DFT results

Compound & Space group & Functional & Result \\
\hline
GaIr₄La₂Sb₃ & P-4m2 & r2SCAN & ε2^inter(0.5 eV) 39; ε2^inter(0.75 eV) 32; ε2^inter(1 eV) 25; ε2^inter(1.25 eV) 23; ε2^inter(1.5 eV) 18; ε2^inter(2 eV) 13 \\
Ag₂CaGa₂Mg & P-3m1 & r2SCAN & ε2^inter(3 eV) 12; ε2^inter(5 eV) 4.7 \\
Al₃NiZr₂ & R-3m & r2SCAN & ε2^inter(0.5 eV) 91; ε2^inter(0.75 eV) 57; ε2^inter(1 eV) 42; ε2^inter(1.25 eV) 31; ε2^inter(1.5 eV) 28; ε2^inter(2 eV) 17 \\
Al₃Ni₄Ti & P4/mmm & r2SCAN & ε2^inter(3 eV) 12; ε2^inter(5 eV) 9.0 \\
Cu₂Si & Cmcm & r2SCAN & ε2^inter(0.5 eV) 81; ε2^inter(0.75 eV) 66; ε2^inter(1 eV) 54; ε2^inter(1.25 eV) 46; ε2^inter(1.5 eV) 28; ε2^inter(2 eV) 22 \\
C₄NiSr₃ & C2/m & r2SCAN & ε2^inter(3 eV) 4.5; ε2^inter(5 eV) 3.4 \\
ordered Mg₁.₅Zn₂.₅Ga & C2/c & r2SCAN & ε2^inter(0.5 eV) 162; ε2^inter(0.75 eV) 114; ε2^inter(1 eV) 95; ε2^inter(1.25 eV) 80; ε2^inter(1.5 eV) 55; ε2^inter(2 eV) 27 \\
La₁₀N₃Si₈ & P-62m & r2SCAN & ε2^inter(0.5 eV) 26; ε2^inter(0.75 eV) 15; ε2^inter(1 eV) 9.8; ε2^inter(1.25 eV) 13; ε2^inter(1.5 eV) 16; ε2^inter(2 eV) 15 \\
Hf₆PtZn₅ & Immm & r2SCAN & ε2^inter(3 eV) 13; ε2^inter(5 eV) 9.0 \\
BaGa₂MgPt & Imm2 & r2SCAN & ε2^inter(3 eV) 9.8; ε2^inter(5 eV) 5.4 \\
Al₈CuZr₂ & P4/mmm & r2SCAN & ε2^inter(0.5 eV) 108; ε2^inter(0.75 eV) 57; ε2^inter(1 eV) 45; ε2^inter(1.25 eV) 26; ε2^inter(1.5 eV) 23; ε2^inter(2 eV) 18 \\
S₂Sc₃ & R-3m & r2SCAN & ε2^inter(3 eV) 5.1; ε2^inter(5 eV) 4.4 \\
TaW₈ & I4/mmm & r2SCAN & ε2^inter(0.5 eV) 26; ε2^inter(0.75 eV) 29; ε2^inter(1 eV) 28; ε2^inter(1.25 eV) 29; ε2^inter(1.5 eV) 28; ε2^inter(2 eV) 24 \\
antiperovskite Nd3InN & Pm-3m & r2SCAN & ε2^inter(3 eV) 11; ε2^inter(5 eV) 8.0 \\
InLaPt & Pnma & r2SCAN & ε2^inter(0.5 eV) 52; ε2^inter(0.75 eV) 52; ε2^inter(1 eV) 45; ε2^inter(1.25 eV) 36; ε2^inter(1.5 eV) 24; ε2^inter(2 eV) 14 \\
Cu₂Pt₃Y & P6/mmm & r2SCAN & ε2^inter(3 eV) 10; ε2^inter(5 eV) 4.0 \\